Calculated properties

Calculations on rhombohedral RbHg3 in R-3m with r2SCAN meta-GGA yield a net magnetic moment μ of 0.00 μ_B/atom.